DFT results

CdGa2Li in No. 10; GGA-PBEsol; electronic density of states near the Fermi level (within about 0.4 eV): 0.328 states/eV per atom
In3O6Sc in No. 146, (0001) in-plane biaxial strain of -3%, no out-of-plane cell relaxation; GGA-PBE (remark: doubtful); strain energy E_s: 32.44 meV per atom